{"compound": "low-density a-InGaZnO4 (ρ = 4.75 g/cm³)", "system": "In atom (neighbours O at 2.09, 2.09, 2.13 and 2.13 Å; nearest metal Zn at 3.16 Å; 1.95 Å from the defect) at an O vacancy (charge +1; the missing O was bonded to 2 In and 1 Ga; nearest metals Ga at 1.7 Å, In at 2.0 Å, In at 2.3 Å, Ga at 3.3 Å and Zn at 3.8 Å)", "method": "LAK on r2SCAN geometries", "remark": "not checked against measurements; a learned potential made the glass; the isotropic part lacks core polarization; this form is never the stable one in HSE06", "isotropic ¹¹⁵In hyperfine coupling [MHz]": 1057, "principal ¹¹⁵In hyperfine value (smallest in size) [MHz]": 1009, "principal ¹¹⁵In hyperfine value (middle in size) [MHz]": 1016, "principal ¹¹⁵In hyperfine value (largest in size) [MHz]": 1147}
{"compound": "amorphous indium gallium zinc oxide with an atomic ratio of In:Ga:Zn = 2:1:1", "system": "In atom (neighbours O at 2.08, 2.12, 2.12, 2.18 and 2.26 Å; nearest metal In at 3.17 Å; 6.64 Å from the defect) at an O vacancy holding one H (charge 0; as H on metal; the missing O was bonded to 3 In and 1 Ga; nearest metals In at 1.8 Å, In at 2.4 Å, Ga at 2.5 Å, In at 3.5 Å and In at 3.6 Å)", "method": "r2SCAN", "remark": "not checked against measurements; a learned potential made the glass; this method's Ga and In couplings were 30 to 70% too small in two measured radicals; the isotropic part lacks core polarization; this form is never the stable one in HSE06", "isotropic ¹¹⁵In hyperfine coupling [MHz]": 126, "principal ¹¹⁵In hyperfine value (smallest in size) [MHz]": 123, "principal ¹¹⁵In hyperfine value (middle in size) [MHz]": 123, "principal ¹¹⁵In hyperfine value (largest in size) [MHz]": 131}
{"compound": "amorphous indium gallium zinc oxide with an atomic ratio of In:Ga:Zn = 1:1:2", "system": "In atom (neighbours O at 2.05, 2.15, 2.15, 2.26, 2.31 and 2.36 Å; nearest metal Zn at 3.02 Å; 5.19 Å from the defect) at an O vacancy (charge +1; the missing O was bonded to 1 In and 2 Zn; nearest metals Zn at 1.9 Å, In at 2.0 Å, Zn at 2.4 Å, Zn at 2.8 Å and In at 3.4 Å)", "method": "r2SCAN", "remark": "not checked against measurements; a learned potential made the glass; this method's Ga and In couplings were 30 to 70% too small in two measured radicals; the isotropic part lacks core polarization; this form is never the stable one in HSE06", "isotropic ¹¹⁵In hyperfine coupling [MHz]": 141, "principal ¹¹⁵In hyperfine value (smallest in size) [MHz]": 138, "principal ¹¹⁵In hyperfine value (middle in size) [MHz]": 138, "principal ¹¹⁵In hyperfine value (largest in size) [MHz]": 146}
{"compound": "amorphous In-Zn oxide (In:Zn = 1:2)", "system": "In atom (neighbours O at 2.06, 2.08, 2.14, 2.22 and 2.25 Å; nearest metal Zn at 2.97 Å; 4.18 Å from the defect) at an O vacancy (charge +1; the missing O was bonded to 1 In and 2 Zn; nearest metals Zn at 1.9 Å, Zn at 1.9 Å, In at 2.1 Å, Zn at 3.3 Å and Zn at 3.4 Å)", "method": "HSE06 on r2SCAN geometries", "remark": "not checked against measurements; a learned potential made the glass; this method's Ga and In couplings were 30 to 70% too small in two measured radicals; the isotropic part lacks core polarization; this form is never the stable one in HSE06", "isotropic ¹¹⁵In hyperfine coupling [MHz]": 18.6, "principal ¹¹⁵In hyperfine value (smallest in size) [MHz]": 18.0, "principal ¹¹⁵In hyperfine value (middle in size) [MHz]": 18.3, "principal ¹¹⁵In hyperfine value (largest in size) [MHz]": 19.3}
{"compound": "amorphous indium gallium zinc oxide with an atomic ratio of In:Ga:Zn = 2:3:1", "system": "In atom (neighbours O at 2.03, 2.07, 2.07 and 2.13 Å; nearest metal Zn at 3.28 Å; 2.29 Å from the defect) at an O vacancy (charge +1; the missing O was bonded to 3 In; nearest metals In at 1.7 Å, In at 2.2 Å, In at 2.3 Å, Ga at 3.1 Å and Zn at 3.4 Å)", "method": "HSE06 on r2SCAN geometries", "remark": "not checked against measurements; a learned potential made the glass; this method's Ga and In couplings were 30 to 70% too small in two measured radicals; the isotropic part lacks core polarization; this form is never the stable one in HSE06", "isotropic ¹¹⁵In hyperfine coupling [MHz]": 336, "principal ¹¹⁵In hyperfine value (smallest in size) [MHz]": 321, "principal ¹¹⁵In hyperfine value (middle in size) [MHz]": 323, "principal ¹¹⁵In hyperfine value (largest in size) [MHz]": 362}
{"compound": "amorphous indium gallium zinc oxide with an atomic ratio of In:Ga:Zn = 2:1:3", "system": "In atom (neighbours O at 2.07, 2.10, 2.20, 2.26 and 2.31 Å; nearest metal Zn at 3.18 Å; 5.22 Å from the defect) at an O vacancy (charge +1; the missing O was bonded to 1 Ga and 3 Zn; nearest metals Ga at 1.8 Å, Zn at 1.9 Å, Zn at 2.4 Å, Zn at 2.4 Å and Zn at 3.3 Å)", "method": "r2SCAN", "remark": "not checked against measurements; a learned potential made the glass; it may ionize in a larger cell; this method's Ga and In couplings were 30 to 70% too small in two measured radicals; the isotropic part lacks core polarization; this form is never the stable one in HSE06", "isotropic ¹¹⁵In hyperfine coupling [MHz]": 75.6, "principal ¹¹⁵In hyperfine value (smallest in size) [MHz]": 74.4, "principal ¹¹⁵In hyperfine value (middle in size) [MHz]": 74.5, "principal ¹¹⁵In hyperfine value (largest in size) [MHz]": 77.8}
{"compound": "amorphous indium gallium zinc oxide with an atomic ratio of In:Ga:Zn = 3:1:1", "system": "In atom (neighbours O at 2.10, 2.18, 2.21 and 2.21 Å; nearest metal In at 3.06 Å; 1.88 Å from the defect) with the most spin in its sphere at an O vacancy holding one H (charge 0; as H on metal; the missing O was bonded to 3 In; nearest metals In at 1.9 Å, In at 2.1 Å, In at 2.5 Å, Zn at 2.6 Å and In at 3.6 Å)", "method": "HSE06 on r2SCAN geometries", "remark": "not checked against measurements; a learned potential made the glass; this method's Ga and In couplings were 30 to 70% too small in two measured radicals; the isotropic part lacks core polarization; this form is never the stable one in HSE06", "isotropic ¹¹⁵In hyperfine coupling [MHz]": 2673, "principal ¹¹⁵In hyperfine value (smallest in size) [MHz]": 2586, "principal ¹¹⁵In hyperfine value (middle in size) [MHz]": 2587, "principal ¹¹⁵In hyperfine value (largest in size) [MHz]": 2844}
{"compound": "amorphous InZnO_x (In/Zn = 1/1)", "system": "In atom (neighbours O at 2.10, 2.11, 2.12, 2.13 and 2.16 Å; H at 2.09 Å; nearest metal Zn at 3.10 Å; 2.09 Å from the defect) at interstitial H (charge 0; as H on metal; nearest metals Zn at 1.7 Å, In at 2.1 Å, Zn at 2.4 Å, Zn at 2.9 Å and In at 3.0 Å)", "method": "r2SCAN", "remark": "a learned potential made the glass; the structure isn't a minimum in HSE06; this method's Ga and In couplings were 30 to 70% too small in two measured radicals; the isotropic part lacks core polarization; this form is never the stable one in HSE06", "isotropic ¹¹⁵In hyperfine coupling [MHz]": -206, "principal ¹¹⁵In hyperfine value (smallest in size) [MHz]": -182, "principal ¹¹⁵In hyperfine value (middle in size) [MHz]": -216, "principal ¹¹⁵In hyperfine value (largest in size) [MHz]": -219}
{"compound": "amorphous indium gallium zinc oxide with an atomic ratio of In:Ga:Zn = 4:1:1", "system": "In atom (neighbours O at 2.05, 2.12, 2.14 and 2.32 Å; nearest metal Zn at 3.21 Å; 1.99 Å from the defect) with the most spin in its sphere at an O vacancy (charge +1; the missing O was bonded to 3 In and 1 Zn; nearest metals In at 2.0 Å, In at 2.3 Å, Zn at 2.4 Å, In at 2.4 Å and Zn at 3.2 Å)", "method": "r2SCAN", "remark": "not checked against measurements; a learned potential made the glass; it may ionize in a larger cell; this method's Ga and In couplings were 30 to 70% too small in two measured radicals; the isotropic part lacks core polarization; this form is never the stable one in HSE06", "isotropic ¹¹⁵In hyperfine coupling [MHz]": 2620, "principal ¹¹⁵In hyperfine value (smallest in size) [MHz]": 2548, "principal ¹¹⁵In hyperfine value (middle in size) [MHz]": 2551, "principal ¹¹⁵In hyperfine value (largest in size) [MHz]": 2760}
{"compound": "amorphous indium gallium zinc oxide with an atomic ratio of In:Ga:Zn = 5:1:6", "system": "In atom (neighbours O at 2.13, 2.14, 2.14, 2.15 and 2.38 Å; nearest metal In at 3.06 Å; 2.05 Å from the defect) at an O vacancy (charge +1; the missing O was bonded to 2 In and 2 Zn; nearest metals In at 1.7 Å, In at 2.1 Å, Zn at 2.4 Å, Zn at 2.7 Å and Zn at 2.9 Å)", "method": "HSE06 on r2SCAN geometries", "remark": "not checked against measurements; a learned potential made the glass; it may ionize in a larger cell; this method's Ga and In couplings were 30 to 70% too small in two measured radicals; the isotropic part lacks core polarization; this form is never the stable one in HSE06", "isotropic ¹¹⁵In hyperfine coupling [MHz]": 783, "principal ¹¹⁵In hyperfine value (smallest in size) [MHz]": 750, "principal ¹¹⁵In hyperfine value (middle in size) [MHz]": 751, "principal ¹¹⁵In hyperfine value (largest in size) [MHz]": 849}
{"compound": "amorphous indium gallium zinc oxide with an atomic ratio of In:Ga:Zn = 1:3:2", "system": "In atom (neighbours O at 2.10, 2.11, 2.17, 2.17, 2.26 and 2.29 Å; nearest metal Ga at 2.93 Å; 5.03 Å from the defect) at an O vacancy holding one H (charge 0; as H on metal; the missing O was bonded to 1 In, 1 Ga and 1 Zn; nearest metals Zn at 1.8 Å, Ga at 1.8 Å, In at 2.5 Å, Ga at 3.1 Å and Zn at 3.2 Å)", "method": "HSE06 on r2SCAN geometries", "remark": "not checked against measurements; a learned potential made the glass; this method's Ga and In couplings were 30 to 70% too small in two measured radicals; the isotropic part lacks core polarization; this form is never the stable one in HSE06", "isotropic ¹¹⁵In hyperfine coupling [MHz]": 94.0, "principal ¹¹⁵In hyperfine value (smallest in size) [MHz]": 90.0, "principal ¹¹⁵In hyperfine value (middle in size) [MHz]": 91.0, "principal ¹¹⁵In hyperfine value (largest in size) [MHz]": 100}